Calculated properties

formula, case, theory, remark, result
amorphous SiO2 film surface with an areal OH density of 4.1/nm², "full inhibitor layer of butylphosphonic acid (bound by BuPO3H2 + OH* → PC4H10O3* + H2O), 1.45 nm² cell, 3.4 molecules per nm²", r²SCAN+rVV10, one patch of a glass that a learned potential made; the reference surface relaxed to a lower form; the slab has a lower form, highest occupied level of the slab (relative to vacuum) -7.11 eV; lowest unoccupied level of the slab (relative to vacuum) -1.60 eV
fcc palladium monohydride, r2SCAN structure, DFT (PBEsol), the lattice has imaginary phonons at 295 K in one or more functionals, mean Fermi velocity 7.92 ×10⁵ m/s
low-k organosilicate glass (SiCOH) with a 1:3 CH3:Si ratio (Si30C10O55H30 supercell), "one Xe atom, at one cell's bottleneck, centred 1.46 Å from the nearest atom of the undisturbed glass, closest contact Xe to H 2.86 Å", PBE0-D3(BJ) on r²SCAN+rVV10 geometries, not checked against measurements; the glass is a bond-switching model, "barrier to permeation (highest point of the easiest path through the glass, relative to the free gas) 0.98 eV; barrier to diffusion (highest point of the easiest path through the glass, relative to the lowest site) 1.37 eV"
CH3CCH(ads) → CH3CC(ads) + H(ads) on the Ru(10-15) surface, -, harmonic transition-state theory on optB88-vdW//rev-vdW-DF2, the same calculation in rev-vdW-DF2 missed its lab check on barriers, "log10 of the forward rate constant in s⁻¹ (200 °C) 12.3; log10 of the forward rate constant in s⁻¹ (300 °C) 12.5; log10 of the forward rate constant in s⁻¹ (400 °C) 12.6; log10 of the backward rate constant in s⁻¹ (300 °C, per site at unit coverages) 6.9; log10 of the reaction probability per collision from the gas (300 °C) 0.0"